Task: estimate the r2SCAN meta-GGA result for the Nb₈Au(110) surface in I4/mmm (20.5 Å film).
Answer: surface energy 2.65 J/m²

Q: What does r2SCAN meta-GGA give for Mg₆LaCu₂ in P4/mmm (remark: doubtful: the k-mesh, or the interpolation on it, may be too coarse)?
A: The density of states within about 0.4 eV of the Fermi level is 0.531 states/eV per atom.

Task: estimate the r2SCAN meta-GGA result for the (010) surface of Ag2SnSe3 in Imm2 (6.3 Å film).
Answer: electron affinity 4.94 eV

Q: What does SevenNet-l3i5 (machine-learned potential) give for LuBiO₄ in C2/c (remark: without LO-TO splitting)?
A: The highest zone-center phonon frequency is 604 cm⁻¹.

Q: What does DFT (PBEsol) give for elpasolite K₂LiAlH₆?
A: The shear modulus (Hill average) is 27.67 GPa, the Young's modulus (Hill average) is 64.59 GPa, the elastic constant C11 is 56.34 GPa, the elastic constant C12 is 20.37 GPa, the elastic constant C44 is 36.93 GPa and the Poisson's ratio (Hill average) is 0.167.

Task: estimate the DFT (PBEsol) result for the Ge₅S₂Se₂Te(112̄0) surface in R3m (5.9 Å film).
Answer: surface energy 0.42 J/m²

Q: What does r2SCAN meta-GGA give for a neutral S-site vacancy (V_S) in Pb₆S₂SeTe₃ in C2/m (36-atom cell, from the pure elements)?
A: The formation energy is 2.51 eV.

Task: estimate the DFT (PBEsol) result for the (100) surface of InAl2AsSb2 in Imm2 (10.8 Å film).
Answer: ionization potential 5.01 eV